aqueous cleavage of the Si-O bond of Si-OH at a bridgehead of the cage Si(OSiH2O)3SiH (a cluster model of SiO2) by water, in pure water, 3 extra waters treated explicitly, associative pathway other than the most favorable one found by r2SCAN-D4/SMD//B3LYP-D4 (remark: this method missed its lab check) → Gibbs free energy of activation ΔG‡ at 25 °C for the greatest climb from the reactants or any previously reached minimum 74.3 kJ/mol
hydroxylated α-Al2O3(0001), with 15.3 bridging OH per nm², Cl atom (in Cl5Ga2; bonded to Ga; accepting an H bond from O; Cl-Ga 2.20 Å; one of 2 alike) of the adsorbed product of the step O-H* + Ga2Cl6 → O-Ga2Cl5* + HCl, coverage 0.73 per nm² by r2SCAN ΔSCF on r2SCAN+rVV10 geometries (remark: its lab check passed, but had no case like this; the product may have lower forms) → Cl 2p3/2 core-level binding energy (CLBE, from the surface's pre-adsorption vacuum level, aligned to one measured peak) 202.33 eV